At the HSE06-D3(BJ)//r²SCAN+rVV10 level, the reaction O-H* + InCp → O-In* + CpH (first ligand exchange) on hydroxylated α-Al2O3(0001) surface with 15.3 nm⁻² of bridging OH (in-plane supercell area of 1.37 nm²) (remark: r2SCAN+rVV10 missed its lab check on barriers) shows an intrinsic activation energy (adsorbed state to transition state) of 1.33 eV, an E(TS) − E(separated reactants) of 0.65 eV, a ΔE‡_rev (adsorbed products → TS) of 0.69 eV and an overall barrier Eb (biggest climb from any state to a downstream state, up to and including desorption) of 1.33 eV.

According to r²SCAN+rVV10, V_O near the a-SiO2/1L-MoS2 interface (a-SiO2 side, 5.5 Å from interface 2, site with 2 Si nearest neighbors) (remark: one site in one model; one charge is only metastable; not converged with the cell's size; the same calculation in HSE06 missed its lab check) has an ε(+2/+1) − E_VBM (monolayer MoS2) of -0.33 eV and an ε(+2/0) − E_VBM (monolayer MoS2) of -1.10 eV.

At the RPBE level, grain boundary diffusion of Ta along the Σ3(112)[1-10] symmetric tilt boundary of fcc Rh (remark: the same calculation in r2SCAN missed its lab check) shows a Q ∥ [1-10] (incl. any defect formation) of 2.44 eV, a Q ∥ [11-1] (incl. any defect formation) of 2.57 eV, an activation energy in the easiest direction minus the bulk value of -1.01 eV and an activation energy in the easiest direction minus the bulk value, plus the segregation energy of -1.10 eV.

According to HSE06, complex of one oxygen vacancy and 2 hydrogen atoms near the m-HfO2(001)/a-SiO2 interface (5.9 Å from interface 1 in m-HfO2) (remark: one site in one model; a metastable level; the passivant doesn't stay bonded at the defect; this method missed its lab check) has an ε(+4/+3) − E_VBM (monoclinic HfO2) of 3.40 eV.

At the r²SCAN ΔSCF level, the hafnium-germanium pair (Hf(La)–Ge(La)) in A-type La2O3 (charge +2, atom: Ge with 4 O at 1.76 to 1.81 Å, part of the defect) (remark: such values missed their lab check) shows a Ge 2p core-level shift with respect to Ge_La in the +1 charge state of 0.02 eV, an initial-state Ge 2p binding-energy shift with respect to the Ge_La defect with charge +1 of 0.02 eV and a final-state contribution to the Ge 2p core-level shift relative to Ge on the La site in charge state +1 of 0.00 eV.

At the r²SCAN on r²SCAN+rVV10 geometries level, the reaction Si-H + H2 → Si-H + H2 of one molecule with one Si-H bond in hydrogenated amorphous silicon carbonitride (SiCN:H) with 21% H (modelled as Si46N32C26H28) (at the bond with the lowest transition state found) (remark: barely checked against measurements; the glass is a bond-switching model; this glass's gap and easiest reactions may be those of defects; probably about 0.2 eV too low, to judge by coupled cluster on molecules) shows an ETS − E(lowest state of the molecule beside the bond) of 2.32 eV.

According to RPBE, O diffusion along the (21-31) twin boundary in hcp Ru (remark: the same calculation in r2SCAN missed its lab check) has an energy difference between substitutional O and the most stable state of O there of 0.53 eV and an interstitial O energy relative to the most stable O site there of 0.00 eV.

At the rev-vdW-DF2 level, Ni(dmap)2 adsorbed on Al/Ni-terminated NiAl(110) precovered with 1.8 CH3CH(CH2)CH3 per nm² (1.64 nm² cell, dmap: 1-dimethylamino-2-propoxide) shows a total net Bader charge summed over the adsorbate atoms of -0.78 e, a work function change upon adsorption, ΔΦ of -0.94 eV and a highest-frequency harmonic mode of the adsorbate of 3085 cm⁻¹.

At the rev-vdW-DF2//r²SCAN+rVV10 level, the etch step (*Si)CF3 → *SiF + CF2(g) (CF2 leaving; once the site has reacted with 2 F2; C in place of the reacting Si atom) on Si(100)(2×1) with two F atoms per dimer (one on each Si) (simulation cell of 1.18 nm²) (remark: r2SCAN+rVV10 missed its lab check on barriers; a lower path may exist; other bonds change too; the saddle covers only part of the step) shows a barrier height referenced to an intermediate of 1.31 eV.

According to optB88-vdW//rev-vdW-DF2, AlH(CH3) adsorbed on Al/Co-terminated CoAl(110) precovered with 6.6 Cl per nm² (0.91 nm² cell) (remark: the same calculation in rev-vdW-DF2 missed its lab check on clean surfaces; a bond is so stretched that an adsorbate may be little more than its pieces; an adsorbed state may be short-lived) has a formation energy using bulk aluminum and the gas-phase CH4 molecule as references of -1.42 eV and a ΔE_ads relative to the clean surface (positive = weaker adsorption) of 0.16 eV.

At the HSE06 ΔSCF on r²SCAN geometries level, a Ga atom (with a share of the trapped electrons; neighbours O at 1.92, 1.92, 2.11 and 2.27 Å; nearest metal Ga at 2.43 Å; 1.69 Å from the defect) at an O vacancy holding one H (charge -1; as H on metal; the missing O was bonded to 3 Ga and 1 Zn; nearest metals Ga at 1.6 Å, Ga at 1.7 Å, Ga at 2.3 Å, Zn at 2.6 Å and Ga at 3.4 Å) in amorphous Ga-Zn oxide (Ga:Zn = 5:1) (remark: not checked against measurements; a learned potential made the glass; metals trap two of the electrons; without the cell's charged background, about 0.2 eV higher per unit of positive charge) shows a Ga 2p core-level binding energy shift relative to the Ga average in the defect-free film of -0.70 eV.

According to PBEsol ΔSCF on HSE06 geometries, an O atom (bonded to 2 Si at 1.61 to 1.63 Å with an angle of 151°; 3.6 Å from the defect's centre; 5.4 Å into the amorphous SiO2 from the interface) at interstitial H (charge +1; 3.3 Å into the amorphous SiO2 from the interface) in a stack of all-amorphous Al2O3-on-SiO2 stack (remark: atoms' shifts narrowly missed their lab check; one small model of the interface) has an O 1s core-level shift relative to the same atom in the defect-free structure of 0.75 eV, an initial-state O 1s binding energy shift relative to the same atom in the defect-free structure of 0.75 eV and a final-state component of the O 1s CLS vs. the same atom in the defect-free cell of 0.00 eV.